DFT results

## monoclinic Al₂CS (Cm, No. 8), neutral vacant Al site (3-fold site), biaxial ε∥ = -1.6%, (112̄0) plane in the ordered lattice's basis, cell size 32 atoms
PBE+D3(BJ) results
remark: doubtful: the moment doesn't fit the electron count, so bands are partly filled on this k-mesh
net spin moment of the cell: 1.327 μB
largest spin moment on one atom: 0.506 μB

## orthorhombic Cd₄Se₂STe (Pmm2, No. 25)
GGA-PBE results
formation energy: -0.6 eV/atom

## tetragonal ordered Ge₀.₅Si₂.₅N₄ (I4̄, No. 82), Ga-for-Si substitution (site 1 of 2), substitution level 1/10
GGA-PBEsol results
substitution energy: 3.1 eV

## beta-Ga₂O₃ (C2/m, No. 12), (001) facet, t_film = 5.7 Å
GGA-PBE results
surface energy: 0.7 J/m2

## monoclinic InSc₅N₆ (C2/m, No. 12), (100) facet, t_film = 6.8 Å
BLYP results
calculated band gap: 0.9 eV

## Sn4S3Se (Pm)
rev-vdW-DF2 results
formation energy: -0.6 eV/atom

## wurtzite AlN (P63mc), (10-10) surface, 5.4 Å film
PET-OMAD-S (machine-learned potential) results
surface energy: 2.1 J/m2

## CoNiAl2 (P4/mmm), (110) surface, 6.0 Å film
GGA-PBEsol results
surface energy: 2.1 J/m2